Simulation summary

Calculations on a surface Ti atom (bonded to 5 N, and to F of the adsorbate; 0.1 Å below the adsorbate-free surface's top heavy atom; one of 2 alike) beside intact adsorbed CF3COOH on bare (100) face of TiN (coverage = 0.86/nm2) with PBEsol ΔSCF on r²SCAN+rVV10 geometries (remark: its lab check passed, but had no case like this; at best metastable, as a reacted form is lower) yield a core-level Ti 2p3/2 binding-energy shift (relative to the substrate's own line) of -0.03 eV.